According to HSE06 on r²SCAN geometries, an In atom (bonded to 5 O; to 6 O without the defect; 2.37 Å from the defect) at an O vacancy (charge 0; the missing O was bonded to 1 In and 3 Ga; nearest metals Ga at 1.8 Å, Ga at 2.3 Å, Ga at 2.3 Å, In at 2.4 Å and Ga at 3.6 Å) in a-InGaZnO₄ (remark: such values missed their lab check, which had only other elements; a learned potential made the glass; it may ionize in a larger cell; the sign means little, as η is near 1) has a ¹¹⁵In nuclear quadrupole coupling constant (C_Q) of -165 MHz.